[DFT-HSE06] HfSiO4 (I4_1/amd), Al-N pair (Al_Si–N_O), charge +1, spin 1/2, about C1 symmetry, nucleus: Hf with 8 O at 2.04 to 2.42 Å, 3.32 Å from the atom with the most spin (remark: this charge is never the stable one): net spin on the atom (in its Voronoi cell) = 0.005 electrons, net p spin on the atom (in its PAW sphere) = 0.001 electrons, net d spin on the atom (in its PAW sphere) = 0.003 electrons